Computed values

1. GeScBiS2Te2 (Pmm2), 2 + 2 superlattice: PET-MAD-S 1.6 (machine-learned potential) formation energy per atom -0.67 eV per atom